First-principles data

GGA-PBEsol run on CoNbGe2 (P4/nmm), (100) surface plane, 7.4 Å film finished: work function φ = 4.50 eV
r2SCAN+SOC run on Ru6Pt (R-3m), (11-20) surface plane, 5.4 Å film finished: work function φ = 4.71 eV